Computed values

phonons at Γ and the response to a field (r2SCAN+rVV10) run on ZnSb2 [P41212], temperature: 600, carriers: electrons, doping: 19 finished: static permittivity, as AMSET was given it = 13.5, polar phonon's effective energy = 20 meV
r2SCAN+rVV10 run on TlGeTe2 [I4/mcm], (2 1 1) facet finished: surface energy = 0.3 J/m2
Boltzmann equation in r2SCAN run on CrGa5Mn4Ag5Te15 [Cm], temperature: 300 finished: mean width of the phonons, as a share of their frequency, in r2SCAN at 300 K = 3.0 %
PBEsol run on AlWGe [P3212] finished: bulk modulus = 189 GPa